DFT results

Formula & Symmetry & Case & Theory & Result \\
\hline
TaVO$_4$ & No. 119 & - & r²SCAN & a-axis lattice constant 3.888 Å; c-axis length 9.631 Å \\
Al$_2$CO & No. 122 & (1 1 0) surface, 6.2 Å film & LAK & ionization energy 5.46 eV \\
TiIrO4 & I41md & (110) surface, 6.9 Å film & PBEsol+DMFT & largest persistent d-electron local moment in the paramagnet 0.030 Bohr magnetons; max. instantaneous d moment 1.168 Bohr magnetons; ratio of the quasiparticle effective mass to the band mass 1.000 \\
WSTe & - & sheet & HSE & EA 3.50 eV \\